Simulation summary

formula & space group & functional & result \\
\hline
NbRhGe & F-43m & HSE06 & computed band gap E$_{g}$ 1.3 eV \\
monoclinic RuV$_{5}$Te$_{12}$ & C2/m & r2SCAN+rVV10 & volume per atom 26 Å3/atom \\